Computed values

VFeO4 in P-1 / r²SCANh / E_f: -2.2 eV atom⁻¹